Calculated properties

Task: estimate the HSE06 result for neutral interstitial Hf (Hf_i) in CuHf2Bi3 (space group P-4m2, No. 115) (24-atom host supercell, chemical potentials taken from the elemental phases) (remark: doubtful: it includes the strain energy of another functional's geometry).
Answer: defect formation energy 1.6 eV

Task: estimate the SevenNet-0 (machine-learned potential) result for a neutral Li interstitial (Li_i) in Ca5MgS6 (space group C2/m, No. 12) (36-atom host supercell, chemical potentials taken from the elemental phases).
Answer: defect formation energy -0.2 eV

Task: estimate the LDA result for a neutral Tl interstitial in TlCrOsO6 (space group P312) (27-atom cell, from the pure elements) (remark: doubtful: it includes the strain energy of another functional's geometry).
Answer: defect formation energy -0.4 eV

Q: What does revTPSS give for a neutral missing Li atom (v_Li) in hexagonal potassium lithium sulfate (42-atom host supercell, chemical potentials taken from the elemental phases) (remark: doubtful: it includes the strain energy of another functional's geometry)?
A: The defect formation energy is 5.3 eV.

Task: estimate the r2SCAN-L result for a neutral He interstitial in Cr2Ta2C3 (space group P-1) (35-atom cell, from the pure elements) (remark: doubtful: it includes the strain energy of another functional's geometry).
Answer: defect formation energy 3.6 eV

Q: What does PBEsol give for a neutral Te antisite on the Se site (Te_Se) in YAgSeTe (space group Cmm2, No. 35) (32-atom host supercell, chemical potentials taken from the elemental phases)?
A: The defect formation energy is 0.7 eV.

Task: estimate the SCAN result for a neutral missing Ti atom (v_Ti) in TiIrGe (space group P-62c, No. 190) (36-atom host supercell, chemical potentials taken from the elemental phases) (remark: doubtful: it includes the strain energy of another functional's geometry).
Answer: defect formation energy 3.8 eV

Q: What does HSE06 give for a neutral missing Fe atom (v_Fe) (site 1 of 2) in FeNi2 (space group P-62m, No. 189) (27-atom simulation cell, Fe-rich chemical potentials) (remark: doubtful: it includes the strain energy of another functional's geometry)?
A: The defect formation energy is 0.8 eV.

Q: What does PET-OMat-S (machine-learned potential) give for neutral interstitial Tl (Tl_i) in HgTl2F2 (space group I4/mmm, No. 139) (25-atom host supercell, chemical potentials taken from the elemental phases)?
A: The defect formation energy is 1.0 eV.

Q: What does HSE06 give for a neutral S antisite on the Pt site (S_Pt) in a sheet of Hf2Pt2S3Se5 (36-atom host supercell, chemical potentials taken from the elemental phases)?
A: The defect formation energy is 3.1 eV.

Q: What does r2SCAN give for a neutral Nb antisite on the Pt site (Nb_Pt) in Nb6PtGe (space group Pm-3, No. 200) (32-atom host supercell, chemical potentials taken from the elemental phases)?
A: The defect formation energy is 1.2 eV.

Q: What does SevenNet-0 (machine-learned potential) give for a neutral O vacancy (next to 1 Cu and 1 La) in BaLaCuO4 (space group I4mm) (35-atom cell, from the pure elements)?
A: The defect formation energy is 1.9 eV.

Q: What does r2SCAN give for a neutral missing Mo atom (v_Mo) (site 3 of 3) in Nb3Mo9Al4 (space group P-4m2, No. 115) (32-atom host supercell, chemical potentials taken from the elemental phases)?
A: The defect formation energy is 3.1 eV.

Task: estimate the r2SCAN result for a neutral Y-on-Ir antisite in Y2VIr3 (space group R-3m) (24-atom cell, from the pure elements).
Answer: defect formation energy 3.6 eV

Q: What does PBEsol give for a neutral missing Ga atom (v_Ga) (next to 4 P) in Ga8P3As2Sb3 (space group P3m1, No. 156) (48-atom host supercell, chemical potentials taken from the elemental phases)?
A: The defect formation energy is 3.8 eV.

Q: What does HSE06 give for a neutral missing Co atom (v_Co) in Ta2Co2AlSb (space group I-42d, No. 122) (24-atom host supercell, chemical potentials taken from the elemental phases) (remark: doubtful: it includes the strain energy of another functional's geometry)?
A: The defect formation energy is 3.2 eV.